With rev-vdW-DF2//r2SCAN+rVV10, we obtain for the reaction [C6H6N]* + MoO2Cl2 → Cl* + [C6H6N]MoO2Cl at a full inhibitor layer of aniline (bound by aniline + NH2* → C6H6N* + NH3; 3.8 per nm²) on aminated m-HfO₂(001) with 3.8 bridging NH₂/nm² and 3.8 bridging OH/nm² (surface cell area 1.06 nm²) (remark: not checked against measurements; the slab has a lower form) an E(adsorbed products) − E(separated reactants) of -0.01 eV and an overall reaction energy, separated reactants to separated products of 0.60 eV.